First-principles data

When ScOs2 in P6_3/mmc ((11-20)-oriented single crystal, current direction [0001], completely diffuse boundary scattering at the surfaces) is calculated with r²SCAN + a Boltzmann size-effect model (remark: not checked against measurements; its bulk resistivity comes from a calculation that missed its lab check; the mean free path is too short for Boltzmann transport to be reliable), the 295 K resistivity of a square nanowire, 5 nm × 5 nm cross-section is 42.3 μΩ·cm, the 295 K resistivity of a square nanowire, 10 nm × 10 nm cross-section is 39.3 μΩ·cm and the 295 K resistivity of a square nanowire, 20 nm × 20 nm cross-section is 37.9 μΩ·cm. We ran hybrid DFT (HSE06) on YCu2Sn2 in P4/nmm (r2SCAN lattice parameters and atomic positions) and found that its Sharvin conductance per unit area through the (001) plane is 0.355 ×10¹⁵ S/m², its Sharvin conductance per unit area through the (100) plane is 0.499 ×10¹⁵ S/m², its Sharvin conductance per unit area through the (110) plane is 0.477 ×10¹⁵ S/m², its Sharvin conductance per unit area through the (101) plane is 0.495 ×10¹⁵ S/m² and its Sharvin conductance per unit area through the (111) plane is 0.474 ×10¹⁵ S/m².